Simulation summary

| Crystal | Symmetry | Theory | Width of the hyperbolic frequency range [eV] | Interband ε$_{2}$ averaged over 800–2500 nm |
|---|---|---|---|---|
| Mg2HfPd3 | P4/mmm | DFT-r2SCAN | 0.00 | 29 |
| La$_{3}$Cu$_{2}$Zn | Cmmm, no. 65 | DFT-r2SCAN | 0.00 | 29 |
| Li2NbO3 | Immm | DFT-r2SCAN | 1.96 | 0.07 |
| Ca$_{3}$Mg$_{2}$Al | Cmmm, no. 65 | DFT-r2SCAN | 0.00 | 26 |
| Mg$_{2}$Ni$_{7}$Al$_{12}$ | P$\bar{6}$, no. 174 | DFT-r2SCAN | 0.00 | 47 |
| Y$_{3}$Mg$_{3}$AgGa$_{2}$ | P$\bar{6}$2m, no. 189 | DFT-r2SCAN | 0.00 | 32 |
| Ba$_{2}$PdAu$_{2}$ | C2/m, no. 12 | DFT-r2SCAN | 0.00 | 19 |
| Mn2Se3 | R-3m | r2SCAN+rVV10 | 0.00 | 28 |
| Y6S5 | C2/m | DFT-r2SCAN | 0.00 | 41 |
| PdCuGa6 | C2/m | DFT-r2SCAN | 0.00 | 44 |
| SrNi$_{2}$Si | Pmmn, no. 59 | DFT-r2SCAN | 0.32 | 19 |
| Li$_{4}$Cd | C2/m, no. 12 | DFT-r2SCAN | 0.00 | 23 |
| MgPt$_{2}$Cu | P4/mmm, no. 123 | DFT-r2SCAN | 0.00 | 27 |
| Ba$_{2}$RhSn$_{6}$ | P$\bar{3}$m1, no. 164 | DFT-r2SCAN | 0.00 | 40 |
| Sr$_{2}$Pd$_{2}$Pb | C2/c, no. 15 | DFT-r2SCAN | 0.00 | 28 |
| Sr$_{2}$PdSn$_{6}$ | P$\bar{3}$m1, no. 164 | DFT-r2SCAN | 0.00 | 45 |
| La$_{2}$ScZrPt$_{2}$ | Ibam, no. 72 | DFT-r2SCAN | 0.00 | 21 |
| BaPd$_{2}$In | R$\bar{3}$m, no. 166 | DFT-r2SCAN | 0.00 | 22 |
| HfTi2Zn | P4/mmm | DFT-r2SCAN | 0.00 | 43 |
| Y$_{8}$ZnTe$_{4}$Se$_{3}$ | R$\bar{3}$m, no. 166 | r2SCAN+rVV10 | 0.00 | 20 |
| Ba$_{3}$Ti$_{2}$O$_{6}$ | I4/mmm, no. 139 | r2SCAN+U | 0.43 | 3.2 |
| Ca$_{2}$MgPd$_{3}$Ge$_{4}$ | P$\bar{4}$m2, no. 115 | DFT-r2SCAN | 0.00 | 32 |
| ScMg$_{3}$Ag$_{2}$ | Pmc2$_{1}$, no. 26 | DFT-r2SCAN | 0.00 | 52 |
| CaAg$_{9}$Sn$_{2}$ | R$\bar{3}$m, no. 166 | DFT-r2SCAN | 0.00 | 56 |
| MgAu$_{2}$Zn$_{4}$ | R$\bar{3}$m, no. 166 | DFT-r2SCAN | 0.00 | 34 |
| Zr$_{2}$Nb$_{2}$Pt | I4/mmm, no. 139 | DFT-r2SCAN | 0.00 | 51 |
| LaMg9Al3 | C2/m | DFT-r2SCAN | 0.00 | 66 |
| Ta$_{4}$NbMo$_{3}$ | Pmmm, no. 47 | DFT-r2SCAN | 0.00 | 33 |
| BaRuSn$_{3}$ | I4mm, no. 107 | DFT-r2SCAN | 0.00 | 35 |
| NiPd3Zn12 | P4/mmm | DFT-r2SCAN | 0.00 | 12 |
| Ca$_{3}$Cu$_{7}$Ge$_{4}$ | Imm2, no. 44 | DFT-r2SCAN | 0.00 | 29 |
| Sr$_{2}$MgPt$_{2}$In$_{3}$ | Cm, no. 8 | DFT-r2SCAN | 0.00 | 31 |